{"formula": "ordered NbMo0.5W0.5", "sg": "Ama2, No. 40", "xc": "GGA-PBEsol", "longitudinal wave velocity of the polycrystalline aggregate [km/s]": 5.021, "aggregate shear-wave velocity V_S [km/s]": 1.944, "θ_D from elastic constants [K]": 256.5}
{"formula": "InB3PSb3", "sg": "Pmm2, No. 25", "xc": "r²SCAN", "remark": "without LO-TO splitting", "maximum zone-center phonon frequency (no LO-TO splitting) [1/cm]": 682}
{"formula": "TlHF2", "sg": "R-3m", "case": "+0.5% uniaxial strain along [0001]", "xc": "r²SCAN", "lowest zone-center optical phonon frequency (negative if imaginary) [1/cm]": 52.55, "mean electronic dielectric constant ε_∞": 2.376, "orientationally averaged refractive index in the long-wavelength limit": 1.541, "birefringence (n_e − n_o)": -0.021}
{"formula": "TiMnF6", "sg": "Fm-3m, No. 225", "xc": "DD-RSH-CAM", "computed electronic band gap [eV]": 8.40}
{"formula": "Hf2InN", "sg": "P63/mmc", "xc": "r²SCAN", "remark": "without LO-TO splitting", "maximum zone-center phonon frequency (no LO-TO splitting) [1/cm]": 524}
{"formula": "Ga2ScYN4", "sg": "P4mm, No. 99", "case": "fixed YScIn2N4 cell", "xc": "LC-ωPBE", "remark": "doubtful: this method may have relaxed the cell to another structure than the given one", "computed electronic band gap [eV]": 6.83}
{"formula": "HfBa6O8", "sg": "Fm-3m, No. 225", "xc": "r²SCAN", "density [g cm⁻³]": 6.041, "average nearest-neighbor distance [Å]": 2.430, "unit cell dimension a [Å]": 10.75, "mean bond length between the Hf site and its 6 nearest neighbours [Å]": 2.136}
{"formula": "InCu5", "sg": "P2/m, No. 10", "xc": "r²SCAN", "remark": "doubtful: two programs disagree under PBEsol", "lattice constant b [Å]": 3.828}